DFT results

Zn2Ni3Ti (space group P-3m1, #164) by DFT (r2SCAN) → N(E) within ~0.4 eV of E_F 0.664 states/eV per atom
Mg9AgIn2 (space group P4/mmm), neutral Ag vacancy, 48-atom cell by r²SCAN+rVV10 → N(E) within ~0.4 eV of E_F 0.386 states/eV per atom
W5Si3 (pentatungsten trisilicide) (space group C2/c, #15), Bi on the W site (Bi_W) (15-fold site), sublattice concentration 1/20 by hybrid DFT (HSE06) → N(E) within ~0.4 eV of E_F 0.421 states/eV per atom
Ca4Cu3Al (space group Pmm2) by HLE17 → N(E) within ~0.4 eV of E_F 0.710 states/eV per atom